Computed values

Ge2Zn2Zr (space group Cmcm, #63) / DFT-PBEsol / average volume per atom: 16 Å³/atom